ferroelectric t-KNbO3(001) (P4mm) between (001)-oriented silver plates with no voltage across them (16 cation planes thick, ending in NbO2 below and KO above, fcc Ag strained to fit the film, abrupt single-domain model, polarized toward the top interface, reached by spontaneous reversal from the opposite polarity, at the interface that the polarization points toward) was studied in r2SCAN+rVV10 (remark: not checked against measurements), where its areal density of K(film)–Ag(electrode) contacts equals 31.7 per nm², its minimum d(K–Ag) across the interface (film K, electrode Ag) equals 3.05 Å and its interatomic distance averaged over K(film)···Ag(electrode) contacts equals 3.75 Å.